| formula | space group | functional | bulk elastic modulus [GPa] |
|---|---|---|---|
| Zr8Co2NiPd | P422 | PET-OMat-S (machine-learned potential) | 111 |